Computed values

formula; case; functional; remark; result
aqueous oxidation of the Si-Si bond of SiH(OSiH3)2-SiH3 (a cluster model of silicon's native oxide) by peracetic acid; 3 further explicit waters, etchant at 1 mol/L, multistep oxidation; PBE0-D3(BJ)/SMD//B3LYP-D4; this method missed its lab check; "Gibbs free energy of association of the separated reactants into the reactant complex at 25 °C 28.1 kJ mol⁻¹; G(TS1) − ΣG(isolated reactants) at 25 °C (Si–O bond formation and 2 H transfers) 64.3 kJ mol⁻¹; G(adduct intermediate) − G(separated reactants) at 25 °C 63.9 kJ mol⁻¹; G_rel of TS2 (Si–O formation, Si–Si and O–O scission, 2 × H transfer, 25 °C, zero at isolated reactants) 72.0 kJ mol⁻¹; ΔG_PC relative to isolated reactants (T = 25 °C) -505.5 kJ mol⁻¹"
aqueous cleavage of the Si-O bond of SiF3-OSiH3 (a cluster model of SiO2) by water (helped by NH4⁺); 3 further explicit waters, etchant at 1 mol/L, associative path; r2SCAN-D4/SMD//B3LYP-D4; this method missed its lab check; "Gibbs free energy of association of the separated reactants into the reactant complex at 25 °C 25.2 kJ mol⁻¹; free energy of the Si–O bond-forming transition state TS1 relative to the isolated reactants at 25 °C 33.9 kJ mol⁻¹; free energy of intermediate 1 (adduct) at 25 °C with respect to the separated reactants 6.6 kJ mol⁻¹; G_rel of the 2nd TS (H transfer, 25 °C, reference: reactants at infinite separation) 9.2 kJ mol⁻¹; G_rel of intermediate 2 (adduct, 25 °C, reference: reactants at infinite separation) 10.1 kJ mol⁻¹; ΔG(TS3, H transfer) vs. separated reactants at 25 °C 32.4 kJ mol⁻¹"
aqueous silicon nitride etch step in which water breaks the Si-N bond of the model cluster Si(NHSiH₃)₂F-NHSiH₃ with the help of ethylene diamine; 3 further explicit waters, etchant at 1 mol/L, associative path; r2SCAN-D4/SMD//B3LYP-D4; this method missed its lab check; "Gibbs free energy of association of the separated reactants into the reactant complex at 25 °C 21.5 kJ mol⁻¹; free energy of the Si–O bond-forming transition state TS1 relative to the isolated reactants at 25 °C 43.4 kJ mol⁻¹; free energy of intermediate 1 (adduct) at 25 °C with respect to the separated reactants 18.9 kJ mol⁻¹; G_rel of intermediate 2 (adduct, 25 °C, reference: reactants at infinite separation) 2.0 kJ mol⁻¹; ΔG(TS3, H transfer) vs. separated reactants at 25 °C 20.1 kJ mol⁻¹; ΔG(separated reactants → adduct IM3) at 25 °C 5.1 kJ mol⁻¹"
SiF₃–CH₃ + F⁻(aq) (Si–C cleavage, low-k OSG cluster model); 3 further explicit waters, etchant at 1 mol/L, associative path; LC-ωPBE-D3(BJ)/SMD//B3LYP-D4; this method missed its lab check; "Gibbs free energy of association of the separated reactants into the reactant complex at 25 °C 38.4 kJ mol⁻¹; Gibbs energy of the first transition state relative to the separated reactants (Si-F forms and Si-O forms, 25 °C) 96.8 kJ/mol; G(adduct intermediate) − G(separated reactants) at 25 °C 28.5 kJ mol⁻¹; relative free energy of TS2 at 25 °C (Si-C cleavage and H transfer, separated reactants taken as zero) 128.9 kJ mol⁻¹; ΔG_PC relative to isolated reactants (T = 25 °C) -93.5 kJ mol⁻¹"
Si–C bond hydrolysis of the low-k SiCOH model cluster Si(OH)₂F-CH₃ in liquid water; 3 further explicit waters, in pure water, direct path with no adduct; PBE0-D3(BJ)/SMD//B3LYP-D4; this method missed its lab check; "Gibbs free energy of association of the separated reactants into the reactant complex at 25 °C 3.7 kJ mol⁻¹; Gibbs energy of the transition state relative to the separated reactants (Si-O forms, Si-C breaks and 3 H transfers, 25 °C) 178.1 kJ/mol; ΔG_PC relative to isolated reactants (T = 25 °C) -71.6 kJ mol⁻¹"
the aqueous cleavage of the Si-N bond of Si(NH2)2(OH)-NHSiH3 (a cluster model of silicon nitride) by acetic acid; 3 further explicit waters, etchant at 1 mol/L, associative path; r2SCAN-D4/SMD//B3LYP-D4; this method missed its lab check; "Gibbs free energy of association of the separated reactants into the reactant complex at 25 °C -4.2 kJ mol⁻¹; free energy of the Si–O bond-forming transition state TS1 relative to the isolated reactants at 25 °C 33.5 kJ mol⁻¹; free energy of intermediate 1 (adduct) at 25 °C with respect to the separated reactants 0.2 kJ mol⁻¹; G_rel of the 2nd TS (H transfer, 25 °C, reference: reactants at infinite separation) 7.2 kJ mol⁻¹; G_rel of intermediate 2 (adduct, 25 °C, reference: reactants at infinite separation) -14.9 kJ mol⁻¹; ΔG(separated reactants → adduct IM3) at 25 °C -49.7 kJ mol⁻¹"
Si–N bond cleavage in the silicon nitride cluster model Si(NH₂)₂(OH)-NHSiH₃ by two HF molecules in aqueous solution; 3 further explicit waters, etchant at 1 mol/L, its parts already together, associative path; PBE0-D3(BJ)/SMD//B3LYP-D4; this method missed its lab check; "Gibbs free energy of association of the separated reactants into the reactant complex at 25 °C -18.8 kJ mol⁻¹; free energy of the Si–F bond-forming transition state TS1 relative to the isolated reactants at 25 °C 8.1 kJ mol⁻¹; free energy of intermediate 1 (adduct) at 25 °C with respect to the separated reactants -42.9 kJ mol⁻¹; Gibbs free energy of TS2 (3 H transfers) relative to the separated reactants at 25 °C -38.1 kJ mol⁻¹; G_rel of intermediate 2 (adduct, 25 °C, reference: reactants at infinite separation) -69.0 kJ mol⁻¹; Gibbs energy ΔG of transition state 3 (silicon–fluorine bond formation) at 25 °C with respect to the reactants at infinite separation -39.5 kJ mol⁻¹"
water-induced Ge–Ge bond scission in the Ge(OH)₃-GeH₃ cluster model of germanium in aqueous solution; 3 further explicit waters, in pure water, associative path; LC-ωPBE-D3(BJ)/SMD//B3LYP-D4; this method missed its lab check; "Gibbs free energy of association of the separated reactants into the reactant complex at 25 °C 14.8 kJ mol⁻¹; free energy of intermediate 1 (adduct) at 25 °C with respect to the separated reactants 91.8 kJ mol⁻¹; Gibbs free energy ΔG at 25 °C of the second transition state, in which the Ge–Ge bond breaks, referenced to infinitely separated reactants 169.7 kJ mol⁻¹; free energy of intermediate 2, with the bond cleaved and a new group on the centre, relative to the isolated reactants at 25 °C 167.7 kJ mol⁻¹; free energy of the third transition state (2 hydrogen transfers) relative to the isolated reactants at 25 °C 165.1 kJ mol⁻¹; ΔG_PC relative to isolated reactants (T = 25 °C) 17.9 kJ mol⁻¹"
Si-O scission by HF(aq) + H₃O⁺(aq) in Si(OH)₃-OGa(OH)₂(H₂O) (Ga silicate cluster); 3 further explicit waters, etchant at 1 mol/L, its parts already together, associative path; ωB97M-V/C-PCM//B3LYP-D4; "this method missed its lab check; includes the metal's uptake of water; the metal may hold too few waters; forms with a further bridge, which can be much lower, were left out"; "Gibbs free energy of association of the separated reactants into the reactant complex at 25 °C -17.8 kJ mol⁻¹; Gibbs free energy of the first transition state (Si-F bond formation and H transfer) relative to the separated reactants at 25 °C 41.7 kJ mol⁻¹; free energy of intermediate 1 (adduct) at 25 °C with respect to the separated reactants 30.3 kJ mol⁻¹; Gibbs free energy of TS2 (2 H transfers) relative to the separated reactants at 25 °C 27.7 kJ mol⁻¹; G_rel of intermediate 2 (adduct, 25 °C, reference: reactants at infinite separation) 2.0 kJ mol⁻¹; free energy of the third transition state (2 hydrogen transfers) relative to the isolated reactants at 25 °C 18.0 kJ mol⁻¹"
the aqueous cleavage of the Si-N bond of Si(OH)2F-NHSiH3 (a cluster model of silicon nitride) by HF; 3 further explicit waters, etchant at 1 mol/L, associative path; PBE0-D3(BJ)/SMD//B3LYP-D4; this method missed its lab check; "Gibbs free energy of association of the separated reactants into the reactant complex at 25 °C 11.3 kJ mol⁻¹; G(TS1) − ΣG(isolated reactants) at 25 °C (Si–F bond formation and 2 H transfers) 41.6 kJ mol⁻¹; free energy of intermediate 1 (adduct) at 25 °C with respect to the separated reactants 19.9 kJ mol⁻¹; G_rel of the 2nd TS (H transfer, 25 °C, reference: reactants at infinite separation) 19.4 kJ mol⁻¹; G_rel of intermediate 2 (adduct, 25 °C, reference: reactants at infinite separation) -11.7 kJ mol⁻¹; ΔG(separated reactants → Si-N cleavage TS3) at 25 °C 0.9 kJ mol⁻¹"
aqueous cleavage of the Ga-O bond of Ga(OH)2(H2O)-OZn(OH)(H2O)2 (a cluster model of an oxide of In, Ga, Zn or Sn, such as IGZO or ITO) by F⁻; 3 further explicit waters, etchant at 1 mol/L, a path on which the metal first binds the new group; PBE0-D3(BJ)/SMD//B3LYP-D4; "this method missed its lab check; includes the metal's uptake of water; the metal may hold too few waters; forms with a further bridge, which can be much lower, were left out"; "Gibbs free energy of association of the separated reactants into the reactant complex at 25 °C -1.6 kJ mol⁻¹; free energy of the Ga–F bond-forming transition state TS1 relative to the isolated reactants at 25 °C 27.6 kJ mol⁻¹; ΔG(separated reactants → intermediate) at 25 °C, with the bond still intact and a new ligand other than water on the metal 5.8 kJ mol⁻¹; ΔG of TS2 vs. separated reactants (Ga–O cleavage, 25 °C) 24.4 kJ mol⁻¹; ΔG_PC relative to isolated reactants (T = 25 °C) 13.9 kJ mol⁻¹"
aqueous Zr(OH)₂F-OZr(OH)₃ + H₂O₂ reaction (Zr–O cleaved, etchant O–O bond preserved, ZrO₂ cluster model); 3 further explicit waters, etchant at 1 mol/L, a path on which the metal first binds the new group; r2SCAN-D4/SMD//B3LYP-D4; "this method missed its lab check; includes the metal's uptake of water; the metal may hold too few waters; forms with a further bridge, which can be much lower, were left out"; "Gibbs free energy of association of the separated reactants into the reactant complex at 25 °C -52.0 kJ mol⁻¹; Gibbs free energy of the first intermediate (bond intact, new non-water ligand on the metal) relative to the separated reactants at 25 °C -59.7 kJ mol⁻¹; G_rel of the 2nd TS (H transfer, 25 °C, reference: reactants at infinite separation) -59.7 kJ mol⁻¹; G_rel of intermediate 2 after coordination of a new non-water ligand to the metal and before bond cleavage (25 °C, reference: separated reactants) -98.8 kJ mol⁻¹; ΔG(separated reactants → Zr-O cleavage TS3) at 25 °C -20.6 kJ mol⁻¹; ΔG_PC relative to isolated reactants (T = 25 °C) -69.6 kJ mol⁻¹"